First-principles data

Compound; Space group; Case; Method; Remark; Result
monoclinic Si₅C; Cm; Sb substitutional on Si (site 3 of 10), 1 of 30 replaced; GFN1-xTB (tight binding); -; N(E) within ~0.4 eV of E_F 0.230 states/eV per atom
monoclinic Ni₃Co₂Pt; Pm; -; r2SCAN meta-GGA; -; "density ρ 11.71 g/cm3; average nearest-neighbor distance 2.465 Å; lattice constant a 6.181 Å; lattice constant b 2.567 Å; lattice constant c 8.743 Å; lattice parameter β (conventional cell) 90.34 degrees"
triclinic Ti₃Se; P1; -; r2SCAN meta-GGA; -; "lattice constant a 5.025 Å; lattice constant b 7.615 Å; lattice constant c 7.616 Å"
monoclinic ordered Ta₀.₅Nb₀.₅CrMo₄; C2/m; -; AM05; doubtful: it includes the strain energy of another functional's geometry; mixing energy relative to NbCrMo₄ and TaCrMo₄ in the Cmmm structure 0.003 meV atom⁻¹
orthorhombic WAs₂; Cmc2₁; (010) facet, film thickness 5.9 Å; r2SCAN meta-GGA; -; "average nearest-neighbor distance 2.536 Å; film thickness measured between the outermost atomic centers 4.645 Å; shortest interatomic distance 2.523 Å"
Ni5CuAl4; P4/mmm; (110) surface, 4.1 Å film; GGA-PBEsol; -; N(E) within ~0.2 eV of E_F 0.633 states/eV per atom
Sr4Mg3Al; P4/mmm; neutral Sr-on-Mg antisite (8-fold site), 32-atom cell; HSE06 hybrid DFT; -; N(E) within ~0.4 eV of E_F 0.673 states/eV per atom
monoclinic ordered Sr₀.₅Ca₀.₅I₂; P2/m; Br substitutional on I (next to 1 Ca and 2 Sr), 1 of 16 replaced; PBEsol+D3; doubtful: it includes the strain energy of another functional's geometry; substitution energy E_sub -0.45 eV
AgInSe2; R-3m; Ge substituting for Ag, 1 in 7; r2SCAN meta-GGA; -; "lattice constant a 3.977 Å; lattice constant c 19.79 Å; average distance from the dopant site to its 6 nearest neighbors 2.820 Å; volumetric strain based on volume per atom 0.106 %"
monoclinic TaWMo₃S₁₀; Cm; free-standing 2D crystal, number of layers: 2; r2SCAN+D3(BJ); -; "average nearest-neighbor distance 2.405 Å; out-of-plane distance between the outermost atoms 9.203 Å; average interlayer spacing 6.056 Å"
Ga4Al2BP7; R3m; neutral B-on-P antisite (site 1 of 7), 56-atom cell; r2SCAN meta-GGA; -; maximum host-atom displacement Δr_max 0.207 Å
Ru2CoAl2; I4/mmm; (001) surface, 7.0 Å film; GGA-PBEsol; doubtful; "magneto-crystalline anisotropy energy per atom (positive values indicate an easy axis) 0.089 meV atom⁻¹; E_MCA/A of the film (> 0 for easy axis) 0.762 mJ/m²"